At the harmonic transition-state theory on rev-vdW-DF2 level, CH₃CH₂OH* → CH₃CHOH* + H* on Mo(110) precovered with 1.7 C₆H₆/nm² (1.75 nm² surface supercell) (remark: this method missed its lab check on clean surfaces' barriers; any barrier to entering the layer is left out) shows a log10 of the reaction probability per collision from the gas (300 °C, if the layer doesn't block it) of -2.0.

According to harmonic transition-state theory on optB88-vdW//rev-vdW-DF2, (CH₃)₂NNH₂* → CH₃N(CH₂)NH₂* + H* on Ru(0001) precovered with 4.9 C₂H₅/nm² (1.02 nm² surface supercell) (remark: the same calculation in rev-vdW-DF2 missed its lab check on clean surfaces' barriers; the layer has a lower arrangement that the search missed; the search may have missed a lower arrangement of the layer; any barrier to entering the layer is left out; may be too fast, as any rise to the separated fragments isn't counted) has a log10 of the reaction probability per collision from the gas (300 °C, if the layer doesn't block it) of -3.5.